{"compound": "rhombohedral Sn3W(PO4)6", "space_group": "R3, no. 146", "method": "r2SCAN", "band gap Eg neglecting spin-orbit coupling (r2SCAN) [eV]": 3.14}
{"compound": "AgMg2F5", "space_group": "Cmcm", "method": "r2SCAN", "band gap Eg neglecting spin-orbit coupling (r2SCAN) [eV]": 2.78}
{"compound": "monoclinic Ta2OCl8", "space_group": "C2/m, no. 12", "method": "r2SCAN", "band gap Eg neglecting spin-orbit coupling (r2SCAN) [eV]": 3.23}
{"compound": "tetragonal HgInAlSe4", "space_group": "I-4, no. 82", "method": "r2SCAN", "band gap Eg neglecting spin-orbit coupling (r2SCAN) [eV]": 1.42}
{"compound": "monoclinic K2BaI4", "space_group": "C2/m, no. 12", "method": "r2SCAN", "band gap Eg neglecting spin-orbit coupling (r2SCAN) [eV]": 3.96}
{"compound": "orthorhombic LiZn2ReN4", "space_group": "Pmn21, no. 31", "method": "r2SCAN", "band gap Eg neglecting spin-orbit coupling (r2SCAN) [eV]": 2.23}
{"compound": "monoclinic C2H8AsNO3", "space_group": "P21, no. 4", "method": "r2SCAN", "band gap Eg neglecting spin-orbit coupling (r2SCAN) [eV]": 4.47}
{"compound": "orthorhombic RbMgAuTe2", "space_group": "Cmme, no. 67", "method": "r2SCAN", "band gap Eg neglecting spin-orbit coupling (r2SCAN) [eV]": 2.44}
{"compound": "orthorhombic C2H8Br2Si2", "space_group": "Pbca, no. 61", "method": "r2SCAN", "band gap Eg neglecting spin-orbit coupling (r2SCAN) [eV]": 5.22}
{"compound": "monoclinic ordered Ca3Sb1.5P0.5", "space_group": "P21/c, no. 14", "method": "r2SCAN", "band gap Eg neglecting spin-orbit coupling (r2SCAN) [eV]": 1.31}
{"compound": "orthorhombic Na2YCl5", "space_group": "Cmcm, no. 63", "method": "r2SCAN", "band gap Eg neglecting spin-orbit coupling (r2SCAN) [eV]": 5.04}
{"compound": "trigonal CaMg5Sb4", "space_group": "P-3m1, no. 164", "method": "r2SCAN", "band gap Eg neglecting spin-orbit coupling (r2SCAN) [eV]": 0.76}